DFT results

aqueous-phase reaction GaCl2(H2O)-NHGa(OH)2(H2O) + H2O2 breaking the Ga-N bond but not the O-O bond of H2O2 (cluster model of GaN), 3 additional explicit waters, etchant concentration 1 mol/L, via initial coordination of the entering group to the metal / PBE0-D3(BJ)/SMD//B3LYP-D4 (remark: this method missed its lab check; the metal has fewer neighbors than in many solids, so may react far more easily than its film; the metal may hold too few waters; ωB97M-V's barriers on metals are below measured ones; forms with a further bridge, which can be much lower, were left out) / Gibbs free energy of activation ΔG‡ at 25 °C for the greatest climb from the reactants or any previously reached minimum: 83.1 kJ/mol / log10 of the Eyring rate constant per bond (s⁻¹) at 25 °C and 1 M etchant: -1.8
non-crystalline ZnSnO3, reaction Sn-O + NH3 → Sn-NH2 + H-O of one molecule with one Sn-O bond, at one typical 2.04 Å bond of the attacked SnO6 unit, leaving O shared by 2 Sn and 1 Zn, its other bonds at 127° and 128° to this one / PBE0-D3(BJ) on r2SCAN+rVV10 geometries (remark: barely checked against measurements; a learned potential made the glass; other bonds change too; probably about 0.2 eV too low, to judge by coupled cluster on molecules; the search is unsure in glasses with a metal; includes a lasting rearrangement of the glass; a higher saddle may lie on the way) / energy of the activated complex relative to the free gas and the bare glass: 2.36 eV
gallium antimonide, N_Sb, charge q = 0, n_def = 1×10²⁰ cm⁻³ / PBEsol (partly with r2SCAN force constants) + T-matrix and Boltzmann transport (remark: the same calculation in r2SCAN missed its lab check; the host's gap nearly or wholly closes in this functional; sensitive to a small gap between the defect's levels) / defect contribution to the mean phonon scattering rate at 0.5 THz: 0.058 ns⁻¹ / defect contribution to the mean phonon scattering rate at 1 THz: 1.6 ns⁻¹ / defect contribution to the mean phonon scattering rate at 1.5 THz: 38 ns⁻¹ / defect contribution to the mean phonon scattering rate at 2 THz: 100 ns⁻¹ / defect contribution to the mean phonon scattering rate at 3 THz: 29 ns⁻¹
reaction MoCp2Cl2* → Mo(cyclo[CCHCHCHCH])CpCl2* + H* on Mo(110) precovered with 11.4 H per nm², simulation cell of 1.75 nm² in the surface plane / RPBE//rev-vdW-DF2 (remark: any barrier to entering the layer is left out) / saddle-point energy with respect to the gaseous reactant: 0.81 eV
clean (110) surface of tungsten, O atom (bonded to C) of intact adsorbed tricarbonyl(1,3-cyclohexadiene)ruthenium, adsorbate coverage of 0.88 per nm² / PBEsol ΔSCF on r2SCAN+rVV10 geometries (remark: its lab check passed, but had no case like this; partly dissociated, with a bond stretched by over 18%; a charge-transfer final state, so the main line may lie higher) / BE(O 1s) relative to the Fermi edge with single-line experimental calibration: 532.55 eV
a-In–Ga–Zn–O with cation ratio In:Ga:Zn = 1:4:1, O atom (bonded to 2 Ga and 2 Zn; 3.79 Å from the defect) at an O vacancy holding two H (charge +2; as one H on metal and a hydroxyl; the missing O was bonded to 3 Ga and 1 Zn; nearest metals Ga at 1.8 Å, Ga at 2.0 Å, Ga at 2.4 Å, Zn at 2.7 Å and Ga at 3.5 Å) / LAK on r2SCAN geometries (remark: such values missed their lab check; a learned potential made the glass) / ¹⁷O quadrupole coupling C_Q (eQV_zz/h): -2.22 MHz
H-covered GaAs(110) at a coverage of 8.9 H atoms/nm², starting from the clean surface, reaction 1/2 H2(g) → H(surface), lateral cell area of 1.35 nm² / rev-vdW-DF2//r2SCAN+rVV10 (remark: r2SCAN+rVV10 missed its lab check on metals) / mean ΔE_rxn from zero up to this coverage: -0.08 eV / mean differential reaction energy over the coverage step from 5.9 per nm² to this coverage: -0.13 eV
indium phosphide, P_In–Si_In complex, lowest-energy configuration for each charge state / HSE06 / (2+/+) level relative to the valence band maximum: 0.47 eV / pressure derivative of the (+2/+1) level position above the valence-band maximum: -6 meV/GPa / shift per unit pressure of the (+2/+1) trap depth measured from the conduction band edge, EC − ET: 95 meV/GPa
non-crystalline LaAlO3, reaction La-O + HCl → La-Cl + H-O of one molecule with one La-O bond, for one 2.43 Å bond chosen as representative, with 8 O around the La under attack and 4 La around the leaving O, at 103°, 105° and 110° to the bond / PBE0-D3(BJ) on r2SCAN+rVV10 geometries (remark: the same calculation in r2SCAN+rVV10 missed its lab check on reaction energies; a learned potential made the glass; other bonds change too; the search is unsure in glasses with a metal; the molecule falls apart with no barrier; the attacked bond doesn't fully break; includes a lasting rearrangement of the glass) / overall reaction energy from the free gas molecule and guest-free glass to the product (negative if downhill): -0.53 eV
amorphous InGaZnO4 (cooled at 270 K/ps), O atom (neighbours Ga at 1.88 Å (which has 4 O), Ga at 2.04 Å (5 O), In at 2.22 Å (6 O), In at 2.49 Å (5 O)), defect-free, quenched sample 5, rearranged to a lower form, 1 eV broadening, energy scale calibrated to ZnO's measured peak / LAK with a full core hole on r2SCAN geometries (remark: not checked against measurements; a learned potential made the glass) / O K-edge σ_abs at peak 1 of 2: 1.13 Mb / O K-edge XANES peak height (absolute cross section, 2nd of 2 peaks): 0.75 Mb
monoclinic gallium oxide, Li_Ga–S_O complex, charge +1, spin 1/2, on the Ga site with 4 O at a mean 1.84 Å and the O site with 3 Ga at a mean 1.91 Å, about C1 symmetry, nucleus: Ga with 5 O at 1.93 to 2.07 Å and 1 S at 2.38 Å, 2.38 Å from the atom with the most spin / HSE06 (remark: this charge is never the stable one) / net unpaired spin inside the atomic Voronoi polyhedron: -0.003 electrons / s-orbital spin population in the atom's PAW sphere: -0.003 electrons / local p-channel spin population (PAW-sphere projection): -0.004 electrons
aqueous oxidation of the Ge-Ge bond of Ge(OGeH3)2(GeH3)-GeH3 (a cluster model of germanium under its native oxide) by peracetic acid, with 3 extra water molecules treated explicitly, 1 mol L⁻¹ etchant, oxidation via a multistep mechanism / LC-ωPBE-D3(BJ)/SMD//B3LYP-D4 (remark: this method missed its lab check) / ΔGRC relative to isolated reactants (T = 25 °C): 11.4 kJ/mol / first transition-state Gibbs energy referenced to infinitely separated reactants (germanium–oxygen bond formation and 4 hydrogen transfers, 25 °C): 70.4 kJ/mol / ΔG(INT) vs. separated reactants (adduct, 25 °C): 32.2 kJ/mol / Gibbs energy of the second transition state relative to the separated reactants, 2 Ge-O bonds form, Ge-Ge breaks and O-O breaks, 25 °C: 121.9 kJ/mol / relative Gibbs energy of the post-reaction complex (25 °C, separated reactants as zero): -372.6 kJ/mol
bimolecular gas-phase exchange TaI5 + BCl3 → TaClI4 + BCl2I / ωB97X-D3(BJ) / entropy change at 298 K and 1 bar from the separated reactants to the singlet activated complex of step 1 of 2: -173.1 J/(mol K) / ΔE_ZPE (separated reactants → transition state of singlet step 1 of 2): 0.5 kJ/mol
SiMe3Cl adsorbed on graphite(0001), adsorbed without dissociation, 0.77/nm² / r2SCAN+rVV10 / d_min(H_ads···C_surf), nonbonded: 2.74 Å
Ru at the coincidence-site interface joining Rh(111) to TiN(001), 1 solute per 1.00 nm², 16:11 surface unit cell match, twist angle 4.3°, TiN strain 2.4% and -0.8% / PBEsol (remark: not checked against measurements; an idealized interface, with no sites tried inside the TiN) / segregation energy at the most stable site, relative to a substitutional site in bulk Rh (negative = favorable segregation): -0.01 eV
clean (111) surface of copper, N atom (bonded to 2 H and Si, and to Cu of the surface) of intact adsorbed SiMe3(NH2), adsorbate coverage of 1.14 per nm² / RPBE ΔSCF on r2SCAN+rVV10 geometries (remark: not checked against measurements) / core-level N 1s binding-energy shift (relative to N bonded to 2 H and Si in gaseous SiMe3(NH2), after adding the adsorbate-free surface's work function): -0.49 eV
bare cubic TaN(100), distorted, surface Ta atom (bonded to 5 N, and to Cl and Ta of the adsorbate; 0.5 Å below the adsorbate-free surface's top heavy atom; one of 2 alike) beside intact adsorbed TaCl5, coverage 0.65 per nm² / RPBE ΔSCF on r2SCAN+rVV10 geometries (remark: its lab check passed, but had no case like this; the thin slab distorts; the surface is metastable, as it has a lower form; the slab is probably too thin, so it may be 0.4 eV off; its calibration, in a metal, may not carry over) / BE(Ta 4f7/2) relative to the Fermi edge with single-line experimental calibration: 23.73 eV
silicon vacancy close to the Si(001)/Si2N2O interface, depth 5.0 Å in Si (interface 2), site coordinated by 4 Si / HSE06 (remark: one site in one model; the carrier is trapped on other atoms nearby) / net spin polarization N↑ − N↓ in charge state -2: 0.00 μB / smallest Si-Si interatomic distance across the vacant site (charge state -2): 2.41 Å
decomposition of surface-bound SiBrCl2 to surface-bound SiBrCl and Cl on Si-terminated ZrSi2(021) (c < a < b) / rev-vdW-DF2 (remark: the barrier may be too low, as DFT didn't follow the whole path) / Cl–Si distance in the transition state, breaking bond: 2.75 Å / magnitude of the imaginary frequency at the transition state in the rigid-slab approximation: 42 cm^-1 / transition-state net Bader charge of the adsorbate: -0.79 e / E_ZPE(TS) − E_ZPE(IS): -0.03 eV
hexagonal Ti2AlC in No. 194, Re diffusing by the vacancy mechanism, replacing aluminum, with an aluminum-site vacancy as its partner / PBEsol on r2SCAN geometries (remark: not checked against measurements; activation energies built on it missed their lab check) / Em in the (001) plane: 0.79 eV / energy of the highest solute–vacancy exchange transition state above the lowest-energy solute–vacancy pair: 0.79 eV
short-circuited TiN(111)/AlN(0001)/TiN(111) capacitor with a wurtzite film and Ti-terminated electrodes, 8 cation planes thick, rock-salt TiN strained to fit the film, abrupt single-domain model, with 1 N added for each outermost cation at its top interface, polarized toward the top interface, at the interface that the polarization points toward / r2SCAN+rVV10 (remark: not checked against measurements) / out-of-plane separation Δz between the film's outermost cations and the electrode's terminating plane: 2.85 Å / intralayer buckling of the electrode's 1st layer: 0.00 Å / net charge of the nearer electrode half by Bader partitioning, normalised to interface area: 14.08 e/nm² / average net Bader charge of the outermost N in the film: -2.07 e / maximum height of the film's N atoms above its outermost cation plane: 1.88 Å
non-crystalline Si2N2O, reaction Si-N + CH3OH → Si-OCH3 + H-N of one molecule with one Si-N bond, site-averaged over 3 representative bonds / r2SCAN on r2SCAN+rVV10 geometries (remark: the same calculation in r2SCAN+rVV10 missed its lab check on reaction energies; a learned potential made the glass; at some sites the attacked bond doesn't fully break) / overall reaction energy from the free gas molecule and guest-free glass to the product (negative if downhill): 2.63 eV
cubic cobalt in No. 225, Sn solute atom at the (111) surface, unreconstructed vicinal (332), close-packed B-type steps (triangular microfacet), terrace width 11.3 Å, one Sn per 7.3 Å of step length, Sn adatom at an hcp terrace site / PBEsol / local magnetic moment on Sn: 0.1 μB
clean (111) surface of aluminum, surface Al atom (bonded to 9 Al, and to C of the adsorbate; 0.1 Å above the adsorbate-free surface's top heavy atom) beside reacted Mo(CO)6 (split into C6MoO5 (on Al) and O (on Al)), adsorbate coverage of 0.91 per nm² / PBEsol ΔSCF on r2SCAN+rVV10 geometries (remark: its lab check passed, but had no case like this; other products may be lower) / BE(Al 2p3/2) relative to the Fermi edge with single-line experimental calibration: 72.47 eV / XPS chemical shift of Al 2p3/2 from the substrate component: -0.18 eV
individual V atom on a free-standing 1H-MoTe2 monolayer in which O occupies one Te site of the upper Te plane, adsorbed from above, 63-atom sheet supercell / r2SCAN+rVV10 / energy of the highest occupied state referenced to the atom-side vacuum level: -4.19 eV / energy of the lowest unoccupied state referenced to the atom-side vacuum level: -3.86 eV
Pt(PF3)3 adsorbed on Pt(111) / RPBE//rev-vdW-DF2 (remark: the same calculation in rev-vdW-DF2 missed its lab check; some starts fell apart, so it may be short-lived) / E_f (vs. Pt(s), HF(g), PH3(g), H2(g)): -4.48 eV
ordered Hf0.5Zr0.5O2 in No. 7, C_O–Si_Hf complex, polar orthorhombic phase, Hf and Zr in alternate (001) planes, charge -2, at a 4-fold site of O, C1 symmetry, atom: the defect's Si, with 3 O and 1 C as neighbours / r²SCAN (remark: the structure may be metastable in r2SCAN) / ωE (stiffest axis, all other atoms clamped): 590 cm^-1 / Einstein wavenumber along the intermediate principal axis (all other atoms fixed): 547 cm^-1 / Einstein wavenumber along the softest principal axis (all other atoms fixed): 495 cm^-1
H2* → 2 H* on Si-terminated Mo3Si(110) with 8.9 Si atoms per nm² preadsorbed, simulation cell of 1.35 nm² in the surface plane / harmonic transition-state theory on optB88-vdW//rev-vdW-DF2 (remark: the same calculation in rev-vdW-DF2 missed its lab check on clean surfaces' barriers; DFT didn't follow the whole path) / log10 of the forward rate coefficient in s⁻¹ at 200 °C: 6.8 / log10 of the forward rate coefficient in s⁻¹ at 300 °C: 7.6 / log10 of the forward rate coefficient in s⁻¹ at 400 °C: 8.1 / log10 of the reverse rate constant in s⁻¹ at 300 °C, per site at unit coverages: 4.4 / log10 of the reaction probability per gas-surface collision at 300 °C: -3.9
hexagonal vanadium nitride in No. 187, Os diffusing by the vacancy mechanism, replacing vanadium, with a vanadium-site vacancy as its partner / r²SCAN / osmium Bader net charge in the minimum-energy state: 1.12 e / Os magnetic moment in the lowest-energy configuration: 0.02 μB / ground-state relaxation volume: 0.4 Å3 / minimum Os-N distance in the ground state: 2.04 Å
interstitial O defect in the near-interface region of an amorphous Al2O3/monolayer MoS2 stack, at a depth of 5.5 Å in amorphous Al2O3 from interface 1, bonded to 2 Al + 1 O for q = +1 and to 3 Al for q = -2 / TASK (remark: one site in one model; shallow levels aren't counted; its depth differs with its charge) / energetically favoured charge state with the Fermi level at the valence-band maximum of single-layer MoS2: 0.00 e / net charge of the most stable defect state when the Fermi level is aligned with the CBM of the MoS2 monolayer: -2 e
Si(SiH3)(SnH3)(OH)-H + H2O2 reaction (aqueous Si-H oxidation, cluster model of SiGeSn), extra explicit H2O: 3, etchant: 1 mol/L, mechanism: one-step oxidation / ωB97M-V/SMD//B3LYP-D4 (remark: this method missed its lab check) / electronic energy of the transition state relative to the separated reactants (Si-O forms, H-O forms, Si-H breaks and O-O breaks): 84.3 kJ/mol
the gas-phase dissociative ionization e⁻ + Ru(vtms)(CO)3 → Ru(CO)3⁺ + SiMe3(vinyl) + 2 e⁻, vtms: vinyltrimethylsilane / r2SCAN-D4//ωB97X-D3(BJ) (remark: not checked against measurements) / minimum energy thermochemically required for the reaction at 0 K: 9.46 eV